| compound | case | method | d_min(Ta–Si), q = +2 [angstrom] | d_min(Ta–Si), q = +1 [angstrom] | d_min(Ta–Si), q = 0 [angstrom] | d_min(Ta–Si), q = -1 [angstrom] |
|---|---|---|---|---|---|---|
| silicon | Ta interstitial (Taᵢ) | HSE06 hybrid DFT | 2.50 | 2.43 | 2.42 | 2.42 |